vanadium tetrafluoride (P2₁/c) (at 300 K) was studied in r²SCAN+U+rVV10, where its median group velocity vg of the heat carriers in the most thermally resistive direction equals 1.7 km s⁻¹ and its median τ of heat-carrying phonons along the direction of lowest κ equals 2.6 ps.